DFT results

| compound | symmetry | case | method | remark | result |
|---|---|---|---|---|---|
| amorphous SiO$_{2}$ slab bearing 4.1 OH per square nanometer of surface | - | band of the symmetric C-H stretch of CH3 bonded to N (2 modes per cell) at the reacting site before the step (O)2Hf(NEtMe)2* + H2O → (O)2Hf(NEtMe)(OH)* + HNEtMe (earlier: Hf(NEtMe)4 binds at O-H and loses NEtMe as HNEtMe, then the grafted group loses NEtMe as HNEtMe to another O-H), supercell cross-section 1.5 nm² | rev-vdW-DF2 | one small patch, and a learned potential made the glass | mean bond length ⟨r⟩ of the stretching bonds 1.109 Å |
| SiH$_{2}$CH$_{3}$ coadsorbed with a pre-existing C$_{6}$H$_{6}$ adlayer (1.7 per nm²) on Si-terminated C54-TiSi$_{2}$(111) | - | cell cross-section 1.82 nm^2 | r2SCAN+rVV10//rev-vdW-DF2 | the same calculation in rev-vdW-DF2 missed its lab check on clean surfaces | energy of formation from CH$_{4}$(g), SiH$_{4}$(g) and H$_{2}$(g) -0.32 eV |
| non-crystalline In-Zn oxide of metal composition In:Zn = 1:2 | - | Zn atom (bonded to 4 O; 3.21 Å from the defect) at interstitial H (charge -1; as H on metal; nearest metals Zn at 1.6 Å, Zn at 1.7 Å, Zn at 3.2 Å, Zn at 3.2 Å and Zn at 3.2 Å) | HSE06 on r2SCAN geometries | such values missed their lab check; a learned potential made the glass; usually not the lowest form at this charge | zinc-67 quadrupolar coupling C_Q 18.1 MHz |
| vapor-phase elimination of atomic Cl from TeCl(NiPr$_{2}$) to give Te(NiPr$_{2}$) | - | - | B2GP-PLYP-D3(BJ)//ωB97X-D3(BJ) | not checked against measurements | BDE(0 K) 2.66 eV |
| hafnium on the silicon site near the HfO$_{2}$/silicon(001) interface | - | 0.4 Å into the amorphous HfO2 from interface 2, the lower (001) face of Si against HfO2, at a site bonded to 2 O + 2 Si, Fermi level at the VBM of Si, against hcp Hf and Si | r2SCAN | one site in one model; includes a wider rearrangement of the stack; not checked against measurements | ΔE$_{f}$, charge state +1 -0.79 eV; ΔE$_{f}$, charge state 0 -0.58 eV; ΔE$_{f}$, charge state -1 0.84 eV |
| an antiparallel bilayer of GaSe-type AlS in AbbA BaaB stacking | - | sites lettered from the bottom, anions in capitals | optB86b-vdW | not checked against measurements | interlayer distance between facing atomic planes 3.199 Å; rigid-layer shear mode frequency 19.6 1/cm; out-of-plane rigid-layer mode frequency 41.3 1/cm |
| rock-salt-structured CaO with Ca-site Mg substitution (4 in 16 f.u.) | - | Cm (No. 8), single SQS cell at zero stress, a ≤ b ≤ c in the pseudocubic setting | PBEsol on r2SCAN+rVV10 geometries | not checked against measurements | site-averaged aa component of the O Born effective charge tensor -2.29 e; bb component of the Born effective charge tensor averaged over O sites -2.29 e; mean cc component of the Born effective charge tensor of O -2.29 e |
| Ta$_{4}$N$_{5}$ | I4/m | substitutional Ir impurity at the N site ($\mathrm{Ir_{N}}$), lowest of the nonequivalent sites, elemental-reference or zero-vacancy-energy bounds for the rich limits, equilibrium with other compounds disregarded | RPBE on r2SCAN geometries | not checked against measurements | dissolution energy of Ir from bulk Ir (Ta-rich) 1.97 eV; dissolution energy of Ir from bulk Ir (N-rich) 3.38 eV |